First-principles data

Q: What does ωB97X-D3(BJ) give for the gas-phase reaction MoCl2I3 + HI → MoClI4 + HCl?
A: The Mo-I bond length in the first product (bond formed by the reaction) is 2.59 Å, the Mo-I Mayer BO (bond formed, product 1) is 1.23, the q_Hirshfeld(Mo) in product 1 is 0.42 e, the new H–Cl bond length in the second product is 1.28 Å and the BO_Mayer(H–Cl) of the new bond in product 2 is 0.99.